DFT results

At the PBEsol level, an isolated Zn adatom on clean β-Mo2N(001) (unreacted on the surface) (remark: the same calculation in r2SCAN+rVV10 missed its lab check) shows an energy released on adsorbing a free atom from vacuum (positive if exothermic) of 1.78 eV.
At the PBEsol level, a single Sb adatom on monolayer MoSe2 (unreacted with the surface) (remark: the same calculation in r2SCAN+rVV10 missed its lab check) shows an energy released on adsorbing a free atom from vacuum (positive if exothermic) of 0.33 eV.
According to RPBE, a single Fe adatom on the Ta(110) surface (unreacted on the surface) (remark: the same calculation in r2SCAN+rVV10 missed its lab check) has an energy released on adsorbing a free atom from vacuum (positive if exothermic) of 3.98 eV.
At the HSE06+D3(BJ)//r²SCAN+rVV10 level, a single Co atom adsorbed on the bare (-111) surface of monoclinic ZrO2 (unreacted on the surface) (remark: the same calculation in r2SCAN+rVV10 missed its lab check; rests on an intact structure that is metastable against reacting with the surface) shows an energy released on adsorbing a free atom from vacuum (positive if exothermic) of 1.53 eV.